* KLaIn2I6 (R3): r2SCAN meta-GGA energy of formation -1.38 eV per atom
* PdNiCuAl (I-4m2): MACE-MPA-0 (machine-learned potential) volume 12.9 Å³ per atom
* β-silicon nitride (P6_3/m, No. 176), +1% uniaxial strain along [0001]: HSE06 hybrid DFT theoretical smallest direct gap 5.878 eV [measured: unstrained Si3N4 (γ, spinel, Fd-3m): band gap 5.05 eV (direct)]
* tungsten triselenide (WSe3) (Pm-3m, No. 221), +1.6% biaxial strain in the (001) plane: SOGGA11 mean in-plane stress, positive in tension 2.624 GPa
* MgCsSbCl6 (P312, No. 149): PET-OMat-S (machine-learned potential) bulk modulus 14 GPa
* AlZnBO4 (I-4, No. 82), +0.8% biaxial strain in the (001) plane: HSE06 hybrid DFT theoretical band gap 6.00 eV
* Nb2Zn (I4/mcm): HSE06 hybrid DFT theoretical band gap 0.00 eV
* PbSnSi2O8 (P2/m, No. 10): r2SCAN meta-GGA energy of formation -2.00 eV per atom